Computed values

SiC (polytype 4H, P63mc) with 7.6×10²⁰ cm⁻³ of Se impurities at 1.56% occupancy of the C sublattice (periodic array of neutral dopants, site beside 4 Si (hexagonal), at the undoped r2SCAN lattice, site symmetry m) was studied in r2SCAN (remark: not checked against measurements; another form is close in energy, and other methods may prefer it), where its avg. NN bond length at the Se atom equals 2.294 Å, its minimum nearest-neighbor bond length d_min of Se equals 2.233 Å, its longest bond distance from Se to its first coordination shell equals 2.467 Å, its deviation of the selenium position from the ideal site equals 0.12 Å, its average bond length of the replaced host atom before doping equals 1.886 Å and its direction-averaged linear strain of the lattice at zero stress equals 0.377 %.